Compound & Symmetry & Theory & Excess of the minimum direct energy gap over E$_g$ (DFT, TASK functional) [eV] \\
\hline
LuCuO$_2$ & R$\bar{3}$m, No. 166 & TASK & 0.28 \\